Relaxed structures from a DFT study of these cases:
- a layer of atomic N on the Al/Ru-terminated RuAl(110) surface; 5.3 N atoms/nm²
- subsurface interstitial N under the Al/Ru-terminated RuAl(110) surface
- inward diffusion of N at the Al/Ru-terminated RuAl(110) surface
- outward diffusion of N at the Al/Ru-terminated RuAl(110) surface
- the transition state for diffusion of N into the Al/Ru-terminated RuAl(110) surface

They can include metastable forms, forms that only their symmetry keeps from distorting, and reference structures, such as a clean host or a free molecule. Many lattices were held, and may come from another functional. Learned potentials proposed many of the starting structures, and made any amorphous part.

A slab (36 Al, 4 N and 36 Ru atoms), relaxed in rev-vdW-DF2 with the first 24 atoms held:
76
Lattice="8.9748 0 0 -2.9916 8.4615 0 0 0 24.1" pbc="T T F"
Ru 4.487 0 5.5
Al 1.994 0.705 5.5
Ru -0.499 1.41 5.5
Al 5.983 2.115 5.5
Ru 3.49 2.821 5.5
Al 0.997 3.526 5.5
Ru -1.496 4.231 5.5
Al 4.986 4.936 5.5
Ru 2.493 5.641 5.5
Al 0 6.346 5.5
Ru -2.493 7.051 5.5
Al 3.989 7.756 5.5
Al 0 0 7.615
Ru 6.482 0.705 7.615
Al 3.989 1.41 7.615
Ru 1.496 2.115 7.615
Al -0.997 2.821 7.615
Ru 5.485 3.526 7.615
Al 2.992 4.231 7.615
Ru 0.499 4.936 7.615
Al -1.994 5.641 7.615
Ru 4.487 6.346 7.615
Al 1.994 7.051 7.615
Ru -0.499 7.756 7.615
Al 1.967 0.703 9.691
Ru 8.458 1.41 9.75
Al 5.969 2.115 9.706
Ru 3.484 2.849 9.696
Al 0.985 3.53 9.709
Ru 7.462 4.223 9.749
Al 4.988 4.941 9.728
Ru 2.495 5.643 9.724
Al -0.007 6.327 9.708
Ru -2.489 7.046 9.733
Al 3.999 7.752 9.726
Ru 1.509 8.433 9.691
Al 3.81 1.347 11.615
Ru 1.485 2.134 11.83
Ru 0.513 4.942 11.841
Al 2.002 7.04 11.839
Ru -0.495 7.73 11.814
Ru 6.495 0.712 11.863
Al -0.971 2.85 11.879
Ru 5.496 3.539 11.884
Al 2.989 4.238 11.853
Al -1.984 5.643 11.884
Ru 4.495 6.343 11.861
Al -2.976 8.45 11.863
N 4.994 1.778 12.949
Al 2.035 0.698 13.868
Al 1.065 3.535 13.909
Al 0.064 6.39 13.906
Ru 4.537 0.022 14.024
Ru -0.404 1.416 13.994
Al 5.042 5.013 13.994
Ru 2.502 5.642 14.01
Ru -2.397 7.077 14.015
Al 4.089 7.749 13.957
Ru 3.538 2.829 14.072
Ru -1.392 4.302 14.067
Al 6.269 2.22 14.177
Al -0.878 2.828 16.028
Al 2.172 7.103 16.045
Al 0.104 0.071 16.129
Ru 1.571 2.212 16.106
Al 3.272 4.405 16.147
Ru 4.569 6.483 16.097
Ru -0.395 7.654 16.121
Ru 6.586 0.771 16.208
Al 3.926 1.307 16.194
Ru 5.6 3.445 16.229
Al 6.862 5.604 16.202
Ru 0.593 4.932 16.284
N 5.453 1.877 17.249
N 1.8 3.729 17.174
N -0.549 6.138 17.202

A slab (36 Al, 4 N and 36 Ru atoms), relaxed in rev-vdW-DF2 with the first 24 atoms held:
76
Lattice="8.9748 0 0 -2.9916 8.4615 0 0 0 24.1" pbc="T T F"
Ru 4.487 0 5.5
Al 1.994 0.705 5.5
Ru -0.499 1.41 5.5
Al 5.983 2.115 5.5
Ru 3.49 2.821 5.5
Al 0.997 3.526 5.5
Ru -1.496 4.231 5.5
Al 4.986 4.936 5.5
Ru 2.493 5.641 5.5
Al 0 6.346 5.5
Ru -2.493 7.051 5.5
Al 3.989 7.756 5.5
Al 0 0 7.615
Ru 6.482 0.705 7.615
Al 3.989 1.41 7.615
Ru 1.496 2.115 7.615
Al -0.997 2.821 7.615
Ru 5.485 3.526 7.615
Al 2.992 4.231 7.615
Ru 0.499 4.936 7.615
Al -1.994 5.641 7.615
Ru 4.487 6.346 7.615
Al 1.994 7.051 7.615
Ru -0.499 7.756 7.615
Ru 4.488 0 9.724
Al 1.992 0.706 9.696
Ru 8.47 1.419 9.726
Al 5.975 2.115 9.734
Ru 3.49 2.82 9.723
Al 0.996 3.535 9.69
Ru 7.473 4.221 9.726
Al 4.983 4.934 9.722
Ru 2.497 5.646 9.724
Al 0 6.335 9.694
Ru 6.482 7.049 9.72
Al 3.99 7.76 9.718
Al 4.014 1.427 11.842
Ru 1.488 2.135 11.785
Ru 0.494 4.926 11.806
Al -1.993 5.641 11.837
Ru 4.496 6.352 11.843
Al 1.999 7.044 11.843
Ru -0.487 7.743 11.785
Al -2.98 8.454 11.82
Ru 6.493 0.702 11.854
Al 7.958 2.823 11.871
Ru 5.478 3.538 11.854
Al 2.996 4.237 11.851
Al 2.122 0.776 13.723
Al 5.966 2.12 13.918
Al 0.973 3.498 13.869
Al 4.945 4.981 13.941
Al 0.009 6.341 13.854
Al 3.972 7.705 13.928
Ru 8.459 1.348 13.98
Ru 3.473 2.847 14.042
Ru 7.457 4.28 14.007
Ru 2.423 5.61 13.987
Ru -2.472 7.047 14.005
Ru 1.498 8.45 13.996
N 0.989 0.254 15.126
Al 7.878 2.804 15.941
Al 2.047 7.056 16.03
Ru 6.383 0.753 16.126
Al 3.771 1.301 16.084
Ru 1.319 2.193 16.128
Ru 5.444 3.409 16.127
Al 3.157 4.4 16.133
Ru 4.457 6.448 16.061
Ru -0.532 7.534 16.086
Al 6.713 5.534 16.244
Ru 0.477 4.866 16.254
Al 8.739 0.032 16.565
N 1.755 3.677 17.145
N 5.287 1.878 17.18
N -0.639 6.037 17.197

A slab (36 Al, 4 N and 36 Ru atoms), relaxed in rev-vdW-DF2 with the first 24 atoms held:
76
Lattice="8.9748 0 0 -2.9916 8.4615 0 0 0 24.1" pbc="T T F"
Ru 4.487 0 5.5
Al 1.994 0.705 5.5
Ru -0.499 1.41 5.5
Al 5.983 2.115 5.5
Ru 3.49 2.821 5.5
Al 0.997 3.526 5.5
Ru -1.496 4.231 5.5
Al 4.986 4.936 5.5
Ru 2.493 5.641 5.5
Al 0 6.346 5.5
Ru -2.493 7.051 5.5
Al 3.989 7.756 5.5
Al 0 0 7.615
Ru 6.482 0.705 7.615
Al 3.989 1.41 7.615
Ru 1.496 2.115 7.615
Al -0.997 2.821 7.615
Ru 5.485 3.526 7.615
Al 2.992 4.231 7.615
Ru 0.499 4.936 7.615
Al -1.994 5.641 7.615
Ru 4.487 6.346 7.615
Al 1.994 7.051 7.615
Ru -0.499 7.756 7.615
Ru 4.491 0.006 9.725
Al 1.994 0.706 9.704
Ru 8.474 1.41 9.727
Al 5.981 2.12 9.724
Ru 3.492 2.818 9.721
Al 0.998 3.525 9.696
Ru 7.476 4.231 9.724
Al 4.987 4.931 9.72
Ru 2.498 5.641 9.724
Al 0.002 6.346 9.698
Ru -2.491 7.05 9.724
Al 3.991 7.758 9.715
Ru 6.476 0.703 11.835
Ru 1.49 2.127 11.801
Al 7.963 2.825 11.84
Ru 0.498 4.929 11.801
Al 6.976 5.649 11.85
Ru 4.491 6.345 11.824
Al 1.999 7.044 11.832
Ru -0.486 7.75 11.799
Al -2.983 8.449 11.849
Al 3.983 1.425 11.864
Ru 5.478 3.526 11.853
Al 3.001 4.219 11.851
Al 1.99 0.71 13.823
Al 5.963 2.087 13.912
Al 0.98 3.544 13.872
Al 4.974 4.976 13.921
Al 0.016 6.31 13.866
Al 4.012 7.753 13.881
Ru -0.475 1.42 13.96
Ru 7.46 4.243 13.985
Ru 2.476 5.624 13.96
Ru -2.415 7.062 14.014
Ru 1.465 8.43 13.986
Ru 3.446 2.821 14.062
Al 7.959 2.815 15.933
Al 0.067 0.085 16.048
Al 3.785 1.237 16.024
Ru 4.48 6.546 16.017
Al 2.048 7.042 15.986
Ru 6.533 0.714 16.13
Ru 5.481 3.314 16.109
Al 3.267 4.445 16.114
Al 6.669 5.479 16.145
Ru 1.457 2.423 16.173
Ru -0.505 7.405 16.16
Ru 0.498 4.917 16.269
N 1.956 0.679 16.674
N 5.268 1.728 17.114
N 1.807 3.947 17.202
N -0.796 5.874 17.212

A slab (36 Al, 4 N and 36 Ru atoms), relaxed in rev-vdW-DF2 with the first 24 atoms held:
76
Lattice="8.9748 0 0 -2.9916 8.4615 0 0 0 24.1" pbc="T T F"
Ru 4.487 0 5.5
Al 1.994 0.705 5.5
Ru -0.499 1.41 5.5
Al 5.983 2.115 5.5
Ru 3.49 2.821 5.5
Al 0.997 3.526 5.5
Ru -1.496 4.231 5.5
Al 4.986 4.936 5.5
Ru 2.493 5.641 5.5
Al 0 6.346 5.5
Ru -2.493 7.051 5.5
Al 3.989 7.756 5.5
Al 0 0 7.615
Ru 6.482 0.705 7.615
Al 3.989 1.41 7.615
Ru 1.496 2.115 7.615
Al -0.997 2.821 7.615
Ru 5.485 3.526 7.615
Al 2.992 4.231 7.615
Ru 0.499 4.936 7.615
Al -1.994 5.641 7.615
Ru 4.487 6.346 7.615
Al 1.994 7.051 7.615
Ru -0.499 7.756 7.615
Ru 4.509 0.014 9.741
Al 1.997 0.719 9.723
Ru 8.471 1.411 9.741
Al 5.982 2.18 9.669
Ru 3.495 2.826 9.74
Al 1.007 3.528 9.723
Ru -1.48 4.255 9.726
Al 4.999 4.936 9.727
Ru 2.508 5.639 9.727
Al 0.026 6.343 9.714
Ru -2.461 7.043 9.724
Al 4.028 7.712 9.663
Ru 6.358 0.661 11.676
Al -0.963 2.917 11.825
Ru -0.431 7.763 11.825
Al -2.871 8.412 11.824
Al 3.953 1.478 11.884
Ru 1.51 2.141 11.877
Ru 5.519 3.537 11.879
Al 3.031 4.243 11.883
Ru 0.528 4.942 11.856
Al -1.953 5.663 11.899
Ru 4.521 6.363 11.85
Al 2.007 6.978 11.858
N 7.581 1.081 12.944
Al 2.155 0.708 13.901
Al 0.085 6.386 13.93
Ru 4.606 0.024 13.981
Al 6.004 2.197 13.999
Al 1.126 3.606 13.952
Al 5.061 5.009 13.971
Ru 2.53 5.654 14.029
Al 4.097 7.676 13.978
Ru 3.558 2.858 14.089
Ru -1.388 4.266 14.086
Ru -2.356 7.114 14.05
Ru -0.23 1.501 14.266
Al 2.195 7.135 16.046
Al 3.996 1.312 16.098
Ru 4.589 6.468 16.111
Ru 6.644 0.809 16.164
Ru 1.62 2.175 16.214
Al -0.906 2.939 16.157
Ru 5.601 3.461 16.202
Al 3.259 4.405 16.17
Al 6.884 5.62 16.216
Ru -0.359 7.68 16.156
Al 0.139 0.009 16.31
Ru 0.622 4.962 16.33
N 5.502 1.887 17.204
N 1.781 3.721 17.224
N -0.541 6.166 17.233

A slab (36 Al, 4 N and 36 Ru atoms), relaxed in rev-vdW-DF2 with the first 24 atoms held:
76
Lattice="8.9748 0 0 -2.9916 8.4615 0 0 0 24.1" pbc="T T F"
Ru 4.487 0 5.5
Al 1.994 0.705 5.5
Ru -0.499 1.41 5.5
Al 5.983 2.115 5.5
Ru 3.49 2.821 5.5
Al 0.997 3.526 5.5
Ru -1.496 4.231 5.5
Al 4.986 4.936 5.5
Ru 2.493 5.641 5.5
Al 0 6.346 5.5
Ru -2.493 7.051 5.5
Al 3.989 7.756 5.5
Al 0 0 7.615
Ru 6.482 0.705 7.615
Al 3.989 1.41 7.615
Ru 1.496 2.115 7.615
Al -0.997 2.821 7.615
Ru 5.485 3.526 7.615
Al 2.992 4.231 7.615
Ru 0.499 4.936 7.615
Al -1.994 5.641 7.615
Ru 4.487 6.346 7.615
Al 1.994 7.051 7.615
Ru -0.499 7.756 7.615
Ru 4.501 0.007 9.744
Al 1.994 0.705 9.706
Ru 8.464 1.407 9.745
Al 5.981 2.121 9.718
Ru 3.49 2.821 9.724
Al 0.995 3.522 9.706
Ru -1.497 4.234 9.717
Al 4.985 4.934 9.686
Ru 2.493 5.637 9.719
Al 0.003 6.348 9.707
Ru -2.491 7.047 9.719
Al 3.99 7.754 9.715
Ru 1.473 2.109 11.827
Al 7.96 2.858 11.835
Ru 5.473 3.563 11.809
Ru 0.495 4.931 11.821
Al -1.98 5.659 11.848
Ru 4.491 6.313 11.8
Al 2.003 7.013 11.84
Ru -0.466 7.761 11.82
Al -2.966 8.414 11.835
Ru 6.479 0.696 11.85
Al 3.969 1.453 11.856
Al 2.976 4.212 11.854
Al 2 0.702 13.87
Al 5.865 2.43 13.913
Al 0.973 3.502 13.887
Al 4.978 4.962 13.947
Al 0.03 6.353 13.888
Al 4.111 7.433 13.927
N 6.493 0.71 13.963
Ru -0.49 1.398 13.953
Ru -1.468 4.29 14.014
Ru 2.434 5.58 13.999
Ru -2.413 7.054 13.997
Ru 1.488 8.457 13.994
Ru 3.449 2.828 14.053
Al 7.967 2.818 15.956
Al 2.095 7.03 16.041
Ru 6.49 0.709 16.061
Al 3.841 1.319 16.125
Ru 1.434 2.134 16.081
Ru 4.503 6.39 16.115
Ru -0.467 7.639 16.086
Al -2.988 8.451 16.135
Ru 5.509 3.407 16.196
Al 3.163 4.338 16.164
Al 6.809 5.564 16.19
Ru 0.508 4.888 16.257
N 5.452 1.81 17.184
N 1.678 3.648 17.154
N -0.593 6.137 17.181
